Compound; Symmetry; System; Theory; Remark; Result
Mn2Pt3Co4; C2/m; -2.4% (001) biaxial strain; r2SCAN meta-GGA; doubtful; "strain energy 3.902 meV per atom; mean in-plane stress (negative in compression) -0.870 GPa"
AlTiO3; R-3; +0.5% (0001) biaxial strain; MACE-MPA-0 (machine-learned potential); -; "strain energy 0.590 meV per atom; mean in-plane stress (negative in compression) 1.928 GPa"
Al4Ga3InN2P6; Cm; [100], [010] shear strain component = +3.6%; MACE-MPA-0+D3(BJ) (machine-learned potential); -; "strain energy 2.281 meV per atom; shear stress component 1.095 GPa"
weberite-type Ag2Te2O7; -; -0.75% (001) biaxial strain; MACE-MPA-0 (machine-learned potential); -; "strain energy 0.865 meV per atom; mean in-plane stress (negative in compression) -1.364 GPa"
Ti3Pd2PtIn3; P-62m; +3.6% uniaxial strain along [0001], other dimensions held; HISS; doubtful; "strain energy 9.410 meV per atom; uniaxial stress (tension positive) 4.280 GPa"
Cs2InBiI6; Fm-3m; +3% biaxial strain in the (111) plane; r2SCAN meta-GGA; -; "strain energy 4.170 meV per atom; mean in-plane stress (negative in compression) 0.444 GPa"
Zn4Hg3Te7; R3m; -3% (0001) biaxial strain; Stillinger-Weber (force field); -; "strain energy 13.79 meV per atom; mean in-plane stress (negative in compression) -2.297 GPa"
Ni7Fe3; C2/m; +1.5% (001) biaxial strain; MEAM (force field); -; "strain energy 4.944 meV per atom; mean in-plane stress (negative in compression) 4.598 GPa"
TiMoSe2Te2; P3m1; +1.6% biaxial strain in the (0001) plane; r²SCAN+rVV10; -; "strain energy 5.748 meV per atom; mean in-plane stress (negative in compression) 2.447 GPa"
ZnGaInO4; R3m; [11-20], [1-100] shear strain component = +4.5%; r2SCAN meta-GGA; -; "strain energy 4.347 meV per atom; shear stress component 2.647 GPa"
β-SnSe; Cmcm; +3% biaxial strain in the (001) plane, other dimensions held; rVV10; -; "strain energy 10.52 meV per atom; mean in-plane stress (negative in compression) 1.819 GPa"
Al3In3P2As4; P3m1; -0.75% (0001) biaxial strain; SevenNet-l3i5 (machine-learned potential); -; "strain energy 1.074 meV per atom; mean in-plane stress (negative in compression) -0.905 GPa"
1T-PdSe2; -; +2.4% uniaxial strain parallel to [0001]; MACE-MPA-0 (machine-learned potential); -; "strain energy 1.035 meV per atom; uniaxial stress (tension positive) 0.607 GPa"
ZrBa2S2Te2; I4/mmm; -1.5% uniaxial strain parallel to [001]; r2SCAN meta-GGA; -; "strain energy 1.839 meV per atom; uniaxial stress (tension positive) -1.181 GPa"
tetragonal SnSrO3; -; +3% (001) biaxial strain; SevenNet-0 (machine-learned potential); -; "strain energy 17.80 meV per atom; mean in-plane stress (negative in compression) 6.665 GPa"
C6Al2Cl10N2S4; P-1; ε = +2% along [001], all other strain components zero; r²SCAN+D3(BJ); -; "strain energy 0.592 meV per atom; uniaxial stress (tension positive) 0.418 GPa"
Li3CeSb2; P-3m1; +2.4% shear strain between [11-20] and [1-100]; MACE-MPA-0 (machine-learned potential); -; "strain energy 1.357 meV per atom; shear stress component 0.813 GPa"
Fe2Co5Ni; I4/mmm; -3% uniaxial strain along [001], other dimensions held; EAM (force field); -; "strain energy 5.893 meV per atom; uniaxial stress (tension positive) -5.777 GPa"
HgSb2SeSCl2; Cm; +2% (100) biaxial strain; r2SCAN meta-GGA; -; "strain energy 1.958 meV per atom; mean in-plane stress (negative in compression) 0.590 GPa"
purple plague (Al2Au); Fm-3m; [001], [110] shear strain component = +4.5%; MACE-MPA-0 (machine-learned potential); -; "strain energy 6.760 meV per atom; shear stress component 2.565 GPa"
SnPb4S3Se2; I4/mmm; +2.4% (110) biaxial strain; r2SCAN meta-GGA; -; "strain energy 12.41 meV per atom; mean in-plane stress (negative in compression) 2.816 GPa"
Al4CuNi; P3m1; -3% (10-10) biaxial strain; r2SCAN meta-GGA; doubtful; strain energy 18.79 meV per atom
KClF6; R-3m; +1.6% (11-20) biaxial strain; BLYP+D3; -; "strain energy 1.559 meV per atom; mean in-plane stress (negative in compression) 1.028 GPa"
AlIn4P4As; R3m; ε_biax = +2% in the (11-20) plane, all other strains zero; PET-OMAD-S+D3(BJ) (machine-learned potential); -; "strain energy 9.780 meV per atom; mean in-plane stress (negative in compression) 3.072 GPa"
SnPdTeSe3; P21; +1% uniaxial strain parallel to [010]; r2SCAN meta-GGA; -; "strain energy 0.553 meV per atom; uniaxial stress (tension positive) 0.625 GPa"
Al4Co2TaTi; Pmm2; -0.75% (010) biaxial strain; PET-OMat-S (machine-learned potential); -; "strain energy 1.201 meV per atom; mean in-plane stress (negative in compression) -1.835 GPa"
Al2Ga5P4Sb3; R3m; ε_biax = +2.4% in the (10-10) plane, all other strains zero; PET-OMAD-S (machine-learned potential); -; "strain energy 12.17 meV per atom; mean in-plane stress (negative in compression) 3.277 GPa"
Ti3HfO8; Cm; -2% (100) biaxial strain; PET-OMat-S+D3(BJ) (machine-learned potential); -; "strain energy 8.253 meV per atom; mean in-plane stress (negative in compression) -5.386 GPa"
Cu2La2O5; Pbam; ε_biax = +2.4% in the (001) plane, all other strains zero; MACE-MPA-0 (machine-learned potential); -; "strain energy 10.61 meV per atom; mean in-plane stress (negative in compression) 5.189 GPa"
β-MoB; Cmcm; -1.6% uniaxial strain parallel to [010]; PET-MAD-S 1.6 (machine-learned potential); -; "strain energy 2.718 meV per atom; uniaxial stress (tension positive) -5.479 GPa"
NiCo4; Immm; -0.8% (100) biaxial strain; EAM (force field); -; "strain energy 1.574 meV per atom; mean in-plane stress (negative in compression) -2.645 GPa"
CoAg4; Ibam; +1.5% uniaxial strain parallel to [100]; PET-OMat-S (machine-learned potential); -; "strain energy 0.532 meV per atom; uniaxial stress (tension positive) 0.680 GPa"